First-principles data

r²SCAN+D3(BJ) gives Hf2PtS5Se [P3m1, no. 156] (-1% uniaxial strain along [1-100]) an average lateral strain of 0.236 %.
r²SCAN+D3(BJ) gives HfZrSe3Te [P3m1, no. 156] (-0.75% uniaxial strain along [1-100]) an average lateral strain of 0.152 %.
DFT-r2SCAN predicts that AlB2-type HfB2 (-3% uniaxial strain along [11-20]) has an average lateral strain of 0.475 %.
DFT-r2SCAN gives Ge5Si2C [P3m1] (+1.5% uniaxial strain along [11-20]) an average lateral strain of -0.306 %.
DFT-r2SCAN predicts that La4Mg3Ga [R-3m, no. 166] (+3% uniaxial strain along [1-100]) has an average lateral strain of -0.745 %.
DFT-r2SCAN gives TiSi3C4 [P3m1] (+2.4% uniaxial strain along [1-100]) an average lateral strain of -0.401 %.
DFT-r2SCAN gives RuPd5 [P-62m] (+3% uniaxial strain along [11-20]) an average lateral strain of -1.018 %.
r²SCAN+D3(BJ) gives HfZrTi2S8 [P3m1, no. 156] (-2% uniaxial strain along [11-20]) an average lateral strain of 0.359 %.
DFT-r2SCAN gives Si5C3 [R3m, no. 160] (+1% uniaxial strain along [0001]) an average lateral strain of -0.142 %.
DFT-r2SCAN predicts that Pb5S3Se2 [R-3m] (-1.5% uniaxial strain along [0001]) has an average lateral strain of 0.513 %.
DFT-PBEsol predicts that Ba2PbSnSe3S [Pm, no. 6] (-1% uniaxial strain along [001]) has an average lateral strain of 0.327 %.
DFT-r2SCAN gives AlBAs2 [P-4m2, no. 115] (+0.8% uniaxial strain along [001]) an average lateral strain of -0.219 %.
DFT-r2SCAN gives TaRuCo [P63/mmc] (-1.5% uniaxial strain along [0001]) an average lateral strain of 0.378 %.
DFT-PBEsol predicts that Si2CGe [Pmm2, no. 25] (-2.25% uniaxial strain along [010]) (remark: doubtful: the k-mesh, or the interpolation on it, may be too coarse) has an average lateral strain of 0.896 %.
DFT-PBEsol predicts that MgLa3Y2 [P4/mmm, no. 123] (-1.5% uniaxial strain along [110]) has an average lateral strain of 0.544 %.
r²SCAN+D3(BJ) predicts that TaS2 [R-3m, no. 166] (-0.8% uniaxial strain along [1-100]) has an average lateral strain of 0.148 %.